First-principles data

Task: estimate the DFT (PBEsol) result for HfZr2MoC4 (space group R3m) (remark: without LO-TO splitting).
Answer: ω_max(Γ) 674 1/cm

Task: estimate the PET-OMat-S (machine-learned potential) result for MnSn4Te5 (space group I4) (remark: not the ground state; without LO-TO splitting).
Answer: ω_max(Γ) 125 1/cm

Q: What does DFT (PBEsol) give for SrInP (space group P4/nmm) (remark: without LO-TO splitting)?
A: The ω_max(Γ) is 318 1/cm.

Q: What does DFT (PBEsol) give for Sr2Cu2HfSe5 (space group C2/m) (remark: without LO-TO splitting)?
A: The ω_max(Γ) is 215 1/cm.

Task: estimate the PET-MAD-S 1.6 (machine-learned potential) result for ScHfCu (space group P4/nmm) (remark: without LO-TO splitting).
Answer: ω_max(Γ) 207 1/cm

Task: estimate the DFT (PBEsol) result for CsBaIrH6 (space group F-43m) (remark: without LO-TO splitting).
Answer: ω_max(Γ) 1990 1/cm

Task: estimate the PET-OMat-S (machine-learned potential) result for PtNi8 (space group I4/mmm) (remark: without LO-TO splitting).
Answer: ω_max(Γ) 271 1/cm

Q: What does PET-OMat-S (machine-learned potential) give for Co4PdNi (space group P3m1) (remark: without LO-TO splitting)?
A: The ω_max(Γ) is 281 1/cm.

Q: What does DFT (PBEsol) give for MoCoNi2Si5 (space group Imm2) (remark: without LO-TO splitting)?
A: The ω_max(Γ) is 404 1/cm.

Task: estimate the optB88-vdW result for GeSSe (space group Pmm2) (remark: doubtful: it relaxed to a cell whose proportions differ from the given one's by over 8%; without LO-TO splitting).
Answer: ω_max(Γ) 378 1/cm

Q: What does DFT (PBEsol) give for Sr3PbTe4 (space group P4/mmm) (remark: without LO-TO splitting)?
A: The ω_max(Γ) is 131 1/cm.

Task: estimate the DFT (PBEsol) result for HfPd2Cu (space group Pmmn) (remark: without LO-TO splitting).
Answer: ω_max(Γ) 214 1/cm

Task: estimate the DFT (PBEsol) result for Cu5Ge (space group C2/m) (remark: without LO-TO splitting).
Answer: ω_max(Γ) 237 1/cm

Task: estimate the MACE-MPA-0 (machine-learned potential) result for PtPd3Au2 (space group P4/mmm) (remark: without LO-TO splitting).
Answer: ω_max(Γ) 175 1/cm

Q: What does DFT (PBEsol) give for Ti3IrRh2 (space group P4/mmm) (remark: without LO-TO splitting)?
A: The ω_max(Γ) is 282 1/cm.

Q: What does SevenNet-0 (machine-learned potential) give for CsLaTe2 (space group R-3m) (remark: without LO-TO splitting)?
A: The ω_max(Γ) is 112 1/cm.

Task: estimate the DFT (PBEsol) result for Ti6Co5Cu (space group Immm) (remark: without LO-TO splitting).
Answer: ω_max(Γ) 321 1/cm

Q: What does rVV10 give for CdAt2 (space group R-3m) (remark: without LO-TO splitting)?
A: The ω_max(Γ) is 126 1/cm.

Task: estimate the DFT (PBEsol) result for LaHfAu2Ga2 (space group P-6m2) (remark: without LO-TO splitting).
Answer: ω_max(Γ) 211 1/cm

Q: What does DFT (PBEsol) give for La3PtTe2 (space group I4/mmm) (remark: without LO-TO splitting)?
A: The ω_max(Γ) is 157 1/cm.

Q: What does PET-OMat-S (machine-learned potential) give for Ta4Nb (space group I4/m) (remark: without LO-TO splitting)?
A: The ω_max(Γ) is 172 1/cm.

Q: What does PET-MAD-S 1.6 (machine-learned potential) give for Pb2CGe (space group R3m) (remark: without LO-TO splitting)?
A: The ω_max(Γ) is 450 1/cm.

Task: estimate the PET-OMAD-S (machine-learned potential) result for InGaAl3As5 (space group Cm) (remark: without LO-TO splitting).
Answer: ω_max(Γ) 353 1/cm

Q: What does DFT (r2SCAN) give for Fe2CoPtB2 (space group Fmm2) (remark: doubtful; without LO-TO splitting)?
A: The ω_max(Γ) is 511 1/cm.

Q: What does DFT (PBEsol) give for LiMnIrO6 (space group P312) (remark: doubtful; without LO-TO splitting)?
A: The ω_max(Γ) is 690 1/cm.

Q: What does DFT (PBEsol) give for MnFe3Co2 (space group Cmmm) (remark: without LO-TO splitting)?
A: The ω_max(Γ) is 312 1/cm.

Q: What does DFT (PBEsol) give for ScHfN (space group P3m1) (remark: without LO-TO splitting)?
A: The ω_max(Γ) is 514 1/cm.

Task: estimate the SevenNet-l3i5 (machine-learned potential) result for W2Al (space group P-3m1) (remark: without LO-TO splitting).
Answer: ω_max(Γ) 286 1/cm

Q: What does DFT (r2SCAN) give for Zr4NiS8 (space group C2/m) (remark: without LO-TO splitting)?
A: The ω_max(Γ) is 343 1/cm.

Task: estimate the DFT (PBEsol) result for Ba2MgB2S6 (space group C2/m) (remark: without LO-TO splitting).
Answer: ω_max(Γ) 844 1/cm

Task: estimate the PET-MAD-S 1.6 (machine-learned potential) result for TiRu6Al5 (space group Cmmm) (remark: without LO-TO splitting).
Answer: ω_max(Γ) 361 1/cm

Q: What does DFT (PBEsol) give for Y5CN4 (space group R-3m) (remark: without LO-TO splitting)?
A: The ω_max(Γ) is 550 1/cm.